DFT results

When PdNiGe₂ (space group Pmn2₁, #31) is calculated with DFT (PBEsol), the mean atomic volume is 14.6 Å3/atom.
We ran rev-vdW-DF2 on ScTaS₆ (space group Pm, #6) and found that its mean atomic volume is 19.4 Å3/atom.
When AuPTeI (space group Pmc2₁, #26) is calculated with DFT (PBE), the mean atomic volume is 29.7 Å3/atom.
We ran DFT (PBE) on Fe₂GaN₃ (space group Imm2, #44) and found that its mean atomic volume is 10.3 Å3/atom.
We ran PET-OMAD-S (machine-learned potential) on Pb₃S₂Se (space group Imm2, #44) (remark: doubtful) and found that its mean atomic volume is 26.6 Å3/atom.
When Ti₂MoWFe₈ (space group P3m1, #156) is calculated with PET-OMat-S (machine-learned potential), the mean atomic volume is 12.3 Å3/atom.
We ran PET-OMat-S (machine-learned potential) on Ta2AsP (space group Imm2) and found that its mean atomic volume is 16.7 Å3/atom.
When PdNiGaAl (space group P4mm, #99) is calculated with DFT (PBEsol), the mean atomic volume is 13.0 Å3/atom.
When CdBrCl (space group Cm) is calculated with r2SCAN+D4, the mean atomic volume is 27.4 Å3/atom.
We ran DFT-LDA on Cu₂AlBSe₄ (space group I4̄, #82) and found that its mean atomic volume is 18.4 Å3/atom.
When Si4SnGe3 (space group P-43m) is calculated with DFT (PBEsol), the mean atomic volume is 22.6 Å3/atom.
We ran Stillinger-Weber (force field) on ordered ZnSe₀.₅S₀.₅ (space group Pmn2₁, #31) and found that its mean atomic volume is 21.4 Å3/atom.
We ran DFT (PBE) on dicalcium stannide (space group P6₃/mmc, #194) and found that its mean atomic volume is 30.4 Å3/atom.
We ran rigid-ion Morse (force field) on Li₄SiGe₃O₁₀ (space group P1, #1) and found that its mean atomic volume is 12.8 Å3/atom.
When PbGeSi6C6Sn2 (space group Pm) is calculated with DFT (PBE), the mean atomic volume is 16.1 Å3/atom.
When zinc silicon nitride (space group R3m, #160) is calculated with DFT (PBE), the mean atomic volume is 10.8 Å3/atom.
When Zn₄Sn₂SiGeN₈ (space group P1, #1) is calculated with PBE+D3(BJ), the mean atomic volume is 12.3 Å3/atom.
When beta-cadmium indium selenide (space group I4̄, #82) is calculated with r2SCAN meta-GGA, the mean atomic volume is 29.4 Å3/atom.
When PdNiIn3 (space group P3m1) is calculated with PET-OMat-S (machine-learned potential), the mean atomic volume is 19.5 Å3/atom.
When PtCoCu2Al4 (space group Pmm2) is calculated with DFT (PBE), the mean atomic volume is 13.3 Å3/atom.
We ran PET-OMat-S (machine-learned potential) on Y₂AlSnSi₂ (space group C2/m, #12) and found that its mean atomic volume is 21.3 Å3/atom.
When W2MoS3Se3 (space group Cm) is calculated with MACE-MPA-0+D3(BJ) (machine-learned potential), the mean atomic volume is 19.0 Å3/atom.
When In₂BAs₃ (space group Imm2, #44) is calculated with r2SCAN meta-GGA, the mean atomic volume is 22.8 Å3/atom.
When ordered Mg₀.₅Zn₀.₅Te (space group R3m, #160) is calculated with SevenNet-0 (machine-learned potential), the mean atomic volume is 31.9 Å3/atom.